Computed values

When a Si dangling bond (backed by two Si and one Ge, a centre of the Pb family) with added O near the interface of SiO2 on Si0.75Ge0.25(001) strained to Si (0.9 Å into the Si0.75Ge0.25 from interface 1) is calculated with TASK (remark: one site in one model; shallow levels aren't counted; a lower structure may be missing; the passivant also bonds to other atoms; includes a wider rearrangement of the stack; its rebonding leaves an atom further out short of a bond), the stable charge with the Fermi level at the VBM of Si0.75Ge0.25 is 0.00 e and the stable charge with the Fermi level at the CBM of Si0.75Ge0.25 is -1 e.
When N on Si's site near the interface of pseudomorphic Si0.75Ge0.25 on Si(001) (depth 0.3 Å in Si (interface 1), site coordinated by 4 Si) is calculated with HSE06 (remark: one site in one model; shallow levels aren't counted), the stable charge with the Fermi level at the VBM of Si0.75Ge0.25 is 1 e and the stable charge with the Fermi level at the CBM of Si0.75Ge0.25 is -1 e.